Computed values

* defect wurtzite C2HN3: r²SCAN nearest neighbours (H–N) 1.02 Å, nearest neighbours (C–N) 1.45 Å
* NaFe2Cl8 (space group C2/m): r2SCAN+U+rVV10 largest spin moment within a sphere 3.83 μB